Computed values

## rutile SnO₂, substitutional germanium impurity at the tin site
DD-RSH-CAM results
dNN(Ge–O) at q = +2: 1.78 angstrom
Δr(Ge) from the lattice site, q = +2: 0.36 angstrom
dNN(Ge–O) at q = +1: 1.84 angstrom
Δr(Ge) from the lattice site, q = +1: 0.15 angstrom
dNN(Ge–O) at q = 0: 1.94 angstrom
Δr(Ge) from the lattice site, q = 0: 0.00 angstrom

## ZrO2 [Pca21], Ge on Zr's site
r2SCAN results
dNN(Ge–O) at q = +2: 1.84 angstrom
Δr(Ge) from the lattice site, q = +2: 0.39 angstrom
dNN(Ge–O) at q = +1: 1.90 angstrom
Δr(Ge) from the lattice site, q = +1: 0.34 angstrom
dNN(Ge–O) at q = 0: 1.87 angstrom
Δr(Ge) from the lattice site, q = 0: 0.25 angstrom

## tetragonal PbTiO3 [P4mm], Ge on Ti's site
r2SCAN results
dNN(Ge–O) at q = 0: 1.77 angstrom
Δr(Ge) from the lattice site, q = 0: 0.03 angstrom

## ZnInGaO₄ [No. 160], substitutional germanium impurity at the gallium site
HSE06 results
dNN(Ge–O) at q = +1: 1.83 angstrom
Δr(Ge) from the lattice site, q = +1: 0.00 angstrom

## alpha-TeO₂, substitutional germanium impurity at the tellurium site
DD-RSH-CAM results
dNN(Ge–O) at q = 0: 1.71 angstrom
Δr(Ge) from the lattice site, q = 0: 0.52 angstrom
dNN(Ge–O) at q = -2: 1.89 angstrom
Δr(Ge) from the lattice site, q = -2: 0.02 angstrom

## WO3 [P21/c], Ge on W's site
r2SCAN results
remark: this charge state isn't settled
dNN(Ge–O) at q = -3: 1.81 angstrom
Δr(Ge) from the lattice site, q = -3: 0.09 angstrom

## HfZrO4 [P-1], Ge on Hf's site, an ordered alloy
r2SCAN results
dNN(Ge–O) at q = -2: 1.95 angstrom
Δr(Ge) from the lattice site, q = -2: 0.25 angstrom